Calculated properties

Within DFT (PBEsol), Sn₂Si₃CGe₄ (space group Cm, monoclinic) is found to have a density of 4.950 g/cm³, a mean distance to the nearest neighbour of 2.268 Å, a lattice constant a of 20.43 Å, a lattice constant b of 3.845 Å, a lattice constant c of 5.517 Å and a β of the conventional cell of 105.0 °.
CuPt-ordered InAlP₂ (112̄0) (8.1 Å thick) was studied in PET-OMAD-S (machine-learned potential), where its surface energy equals 0.8 J/m2.
A neutral vacant O site (next to 1 O, 1 Pb and 2 Ru) in PbRu₃O₈ (space group Cmmm, orthorhombic) (24-atom host supercell) was studied in DFT (PBE), where its density of states within about 0.4 eV of the Fermi level equals 0.677 states/eV per atom.
Within PBE+D4, the (110) surface of zinc-blende AlAs (space group F-43m) (8.1 Å film) is found to have an ionization potential of 5.4 eV. Experiment gives AlAs (F-43m) an ionisation energy of 6 eV.
A neutral vacant Ge site in SiGe (space group C2/c, monoclinic) (32-atom host supercell) was studied in r2SCAN meta-GGA, where its mean outward shift of the defect site's first shell of neighbours equals -0.384 Å and its largest shift of a host atom equals 1.175 Å.
A (0001) thin film of elemental lithium (t ≈ 10 Å, outermost Li atoms replaced with Ag) was studied in DFT (PBEsol), where its work function equals 4.1 eV.
ZrAgZnC₂ (100) (space group I4̄m2, tetragonal) (8.1 Å thick) was studied in r2SCAN+D3(BJ)-ATM, where its surface energy equals 0.8 J/m2.
Se-site S in a sheet of Al₂TeSe (1/12 substitution) was studied in DFT (PBE) (remark: doubtful), where its ionization potential equals 5.3 eV.